First-principles data

| crystal | symmetry | system | theory | remark | result |
|---|---|---|---|---|---|
| low quartz (SiO2) | - | phosphorus substituting for silicon (P(Si)) | DFT-r2SCAN | - | distance from the P atom to its nearest neighbour, O (charge -1) 1.59 Å; displacement of the P atom from the lattice site (charge -1) 0.24 Å |
| orthorhombic zirconium oxide (ZrO2) | Pca21, #29 | phosphorus substituting for oxygen (P(O)), at the 4a Wyckoff position with 3 Zr + 1 O neighbours, average distance 2.23 Å | DFT-r2SCAN | - | distance from the P atom to its nearest neighbour, O (charge +5) 1.58 Å; displacement of the P atom from the lattice site (charge +5) 1.23 Å; distance from the P atom to its nearest neighbour, O (charge +3) 1.64 Å; displacement of the P atom from the lattice site (charge +3) 1.16 Å; distance from the P atom to its nearest neighbour, O (charge +1) 1.74 Å; displacement of the P atom from the lattice site (charge +1) 0.76 Å |
| tetragonal HfSiO4 | I41/amd, #141 | phosphorus substituting for hafnium (P(Hf)) | DFT-HSE06 | - | distance from the P atom to its nearest neighbour, O (charge -3) 1.80 Å; displacement of the P atom from the lattice site (charge -3) 0.57 Å |
| rhombohedral zinc indium gallium oxide (ZnInGaO4) | R3m, #160 | phosphorus substituting for gallium (P(Ga)) | DFT-r2SCAN | - | distance from the P atom to its nearest neighbour, O (charge +2) 1.62 Å; displacement of the P atom from the lattice site (charge +2) 0.04 Å |
| Pb2ZrTiO6 | R3m | interstitial P | DFT-HSE06 | - | distance from the P atom to its nearest neighbour, O (charge +5) 1.62 Å; distance from the P atom to its nearest neighbour, O (charge +3) 1.57 Å |
| wurtzite BeO | P63mc | P on O's site | DFT-HSE06 | - | distance from the P atom to its nearest neighbour, O (charge +5) 1.61 Å; displacement of the P atom from the lattice site (charge +5) 1.36 Å; distance from the P atom to its nearest neighbour, O (charge +2) 1.75 Å; displacement of the P atom from the lattice site (charge +2) 0.41 Å; distance from the P atom to its nearest neighbour, O (charge +1) 1.89 Å; displacement of the P atom from the lattice site (charge +1) 0.30 Å |
| tetragonal hafnium oxide (HfO2) | P42/nmc, #137 | phosphorus in an interstitial position (P(i)) | DFT-r2SCAN | this charge state isn't settled | distance from the P atom to its nearest neighbour, O (charge +5) 1.66 Å; distance from the P atom to its nearest neighbour, O (charge +3) 1.60 Å; distance from the P atom to its nearest neighbour, O (charge -1) 1.69 Å; distance from the P atom to its nearest neighbour, O (charge -2) 1.70 Å |
| YAG (Y3Al5O12) | Ia-3d, #230 | phosphorus substituting for oxygen (P(O)) | DFT-HSE06 | - | distance from the P atom to its nearest neighbour, O (charge +5) 1.59 Å; displacement of the P atom from the lattice site (charge +5) 1.67 Å; distance from the P atom to its nearest neighbour, O (charge +3) 1.60 Å; displacement of the P atom from the lattice site (charge +3) 0.93 Å; distance from the P atom to its nearest neighbour, O (charge +1) 1.77 Å; displacement of the P atom from the lattice site (charge +1) 0.69 Å |
| magnesium oxide (MgO) | - | phosphorus substituting for magnesium (P(Mg)) | DFT-HSE06 | this charge state isn't settled | distance from the P atom to its nearest neighbour, O (charge +3) 1.75 Å; displacement of the P atom from the lattice site (charge +3) 0.00 Å; distance from the P atom to its nearest neighbour, O (charge +1) 1.71 Å; displacement of the P atom from the lattice site (charge +1) 0.34 Å |